{"formula": "Zn+Sn co-substituted GaN in the zinc blende structure (cation site fractions: Zn 12.5%, Sn 12.5%)", "case": "zero stress, one Ga36Zn6Sn6N48 special quasirandom structure (SQS)", "xc": "DFT (LDA)", "remark": "not checked against measurements", "energy above the wurtzite phase [meV per formula unit]": -15.2}
{"formula": "(Zn, Hf) co-doped layered hexagonal Al0.67Sc0.33N with 8.33% Zn and 8.33% Hf on the cation sites, layers held flat", "case": "zero stress, one Al24Sc16Hf4Zn4N48 special quasirandom structure (SQS)", "xc": "r2SCAN+rVV10", "remark": "not checked against measurements", "energy above the wurtzite phase [meV per formula unit]": 45.7}
{"formula": "rock salt Al0.67Sc0.33N with Ca on 8.33% of the cation sites and Ti on 8.33% of the cation sites", "case": "stress-free, one quasi-random Al24Sc16Ti4Ca4N48 cell", "xc": "HSE06 on r2SCAN+rVV10 geometries", "remark": "the same calculation in r2SCAN+rVV10 missed its lab check", "energy above the wurtzite phase [meV per formula unit]": 71.8}
{"formula": "(Zn, Ge) co-doped layered hexagonal GaN with 16.7% Zn and 16.7% Ge on the cation sites, layers held flat", "case": "zero stress, one Ga32Zn8Ge8N48 special quasirandom structure (SQS)", "xc": "DFT (LDA)", "remark": "not checked against measurements", "energy above the wurtzite phase [meV per formula unit]": 450.3}
{"formula": "rock-salt AlN co-doped with 4.17 at.% In and 4.17 at.% Gd (cation basis)", "case": "zero stress, one Al44In2Gd2N48 special quasirandom structure (SQS)", "xc": "DFT-PBEsol", "remark": "the same calculation in r2SCAN+rVV10 missed its lab check", "energy above the wurtzite phase [meV per formula unit]": 293.0}
{"formula": "layered hexagonal (held flat) Zn0.67Mg0.33O with Be on 4.17% of the cation sites", "case": "stress-free, one quasi-random Zn30Mg16Be2O48 cell", "xc": "HSE06 on r2SCAN+rVV10 geometries", "remark": "not checked against measurements", "energy above the wurtzite phase [meV per formula unit]": 80.1}